crystal & space group & case & method & remark & equilibrium activation energy for diffusion by the Rh vacancy mechanism, relative to its most stable site (Rh-rich limit) [eV] & activation energy for Rh-vacancy-mediated diffusion at equilibrium under Si-rich conditions, referenced to the most stable site [eV] \\
\hline
RhSi & Pnma, no. 62 & Ag impurity, rich limits set by the pure elements or spontaneous vacancies, ignoring other compounds & PBEsol on r2SCAN geometries & the same calculation in r2SCAN missed its lab check; this route is in doubt & 6.11 & 3.85 \\